Calculations on Zr2FeZn (space group P4/mmm, #123) with r2SCAN yield a cell volume per atom of 17.6 Å^3/atom. With PBEsol, we obtain for Sn2GeSi (space group P3m1) a ΔHf of 0.18 eV atom⁻¹.